Calculated properties

Task: estimate the r2SCAN result for migration of Ru atoms along the symmetric Σ7 [-111] tilt grain boundary on the (321) plane in fcc Rh (remark: this method missed its lab check; not relaxed in its magnetic state).
Answer: ΔE_seg (reference: most stable solute site in bulk Rh, negative = segregation favored) -0.05 eV

Q: What does PBEsol give for Ta diffusing along the Rh(111)/TiN(111) CSL interface (N termination) (16:13 surface unit cells, twist angle 13.9°, in-plane strain in TiN of -0.4% and -0.4%) (remark: the same calculation in r2SCAN missed its lab check; an idealized interface)?
A: The ΔE_seg (reference: most stable solute site in bulk Rh, negative = segregation favored) is -1.19 eV.